Simulation summary

InGaZnO4 (amorphous, low density, 5.24 g/cm³), O atom (bonded to 2 In and 1 Ga; to 2 In, 1 Ga and 1 Zn without the defect; 3.08 Å from the defect) at interstitial H (charge +1; as a hydroxyl; nearest metals In at 2.4 Å, In at 2.6 Å, Ga at 2.9 Å, Ga at 3.0 Å and Zn at 3.2 Å)
functional: r²SCAN
remark: not checked against measurements; a learned potential made the glass; without the cell's charged background, about 0.2 eV higher per unit of positive charge; with the core hole its sign may differ
initial-state contribution to the O 1s binding energy shift from the average over O atoms in the defect-free film: 0.03 eV
change in the atom's initial-state O 1s binding energy on introducing the defect: 0.28 eV

a-In–Ga–Zn–O with cation ratio In:Ga:Zn = 2:1:1, O atom (bonded to 2 In, 1 Ga and 1 Zn at 1.88 to 2.42 Å), defect-free, quenched sample 6
functional: LAK on r2SCAN geometries
remark: such values missed their lab check; a learned potential made the glass
nuclear quadrupole coupling constant C_Q of ¹⁷O: -1.35 MHz

gaseous TaCl4(NEt2)⁺, doublet, cation of: tetrachloro(diethylamido)tantalum
functional: ωB97X-D3(BJ)
remark: the ion is at best metastable
smallest tantalum–chlorine internuclear separation (central atom to ligand): 2.223 Å
longest centre–ligand distance r_max(Ta–Cl): 2.292 Å
interatomic distance d(Ta-N): 2.165 Å
smallest angle between two Ta–Cl bonds at the same Ta atom: 97 deg
maximum Cl-Ta-Cl angle: 156 deg
min ∠Cl-Ta-N: 78 deg

surface reaction CHNH2_ads → CNH2_ads + H_ads on Al3Sc(111), Al/Sc termination
functional: harmonic transition-state theory on optB88-vdW//rev-vdW-DF2
remark: the same calculation in rev-vdW-DF2 missed its lab check on barriers
log10 k_fwd (s⁻¹) at 200 °C: 1.2
log10 k_fwd (s⁻¹) at 300 °C: 3.5
log10 k_fwd (s⁻¹) at 400 °C: 5.0
log10 of the reverse rate coefficient in s⁻¹ per surface site at 300 °C, for unit coverages of the reacting species: 6.2

Be + Mg system (two neutral atoms in free space), lowest electronic state found, relative to the separate atoms
functional: scalar-relativistic PBE0
remark: not checked against measurements
potential energy of interaction with the atoms 1.2 Å apart: 12.03 eV
potential energy of interaction with the atoms 1.3 Å apart: 9.423 eV
potential energy of interaction with the atoms 1.4 Å apart: 7.418 eV
potential energy of interaction with the atoms 1.5 Å apart: 5.865 eV
potential energy of interaction with the atoms 1.6 Å apart: 4.405 eV
potential energy of interaction with the atoms 1.8 Å apart: 2.444 eV

Al1 Rh1 (space group Pm-3m), freestanding 1.05-nm-thick (110)-oriented thin film, 5 atomic layers, with 8 O atoms/nm² adsorbed in an ordered layer on the top face
functional: r²SCAN
separation of atomic planes 1 and 2 from the top after relaxation: 2.176 Å
separation of atomic planes 2 and 3 from the top after relaxation: 2.080 Å
separation of atomic planes 3 and 4 from the top after relaxation: 2.103 Å

alpha-quartz SiO2 (space group P3221), Zn-for-Si substitution, charge -1, spin 1/2, about C2 symmetry, nucleus: O with 2 Si at 1.61 to 1.62 Å, 2.69 Å from the atom with the most spin, mean of 2 alike
functional: HSE06
¹⁷O A_iso: -0.46 MHz
A_dip(¹⁷O) (A∥ = A_iso + 2A_dip): -1.29 MHz
nuclear quadrupole coupling constant of ¹⁷O: -5.39 MHz
asymmetry parameter η: 0.22
atomic spin population (Voronoi partitioning): 0.006 electrons
l = 1 component of the spin population in the atom's PAW sphere: 0.005 electrons

amorphous In-Zn-O with In:Zn = 1:5, Zn atom (bonded to 4 O; 3.76 Å from the defect) at interstitial H (charge -1; as H on metal; nearest metals Zn at 1.6 Å, Zn at 1.7 Å, Zn at 2.7 Å, Zn at 2.8 Å and In at 2.8 Å)
functional: r²SCAN
remark: not checked against measurements; a learned potential made the glass; usually not the lowest form at this charge; without the cell's charged background, about 0.2 eV higher per unit of positive charge; with the core hole its sign may differ
initial-state contribution to the Zn 1s binding energy shift from the average over Zn atoms in the defect-free film: 0.09 eV
change in the atom's initial-state Zn 1s binding energy on introducing the defect: -0.15 eV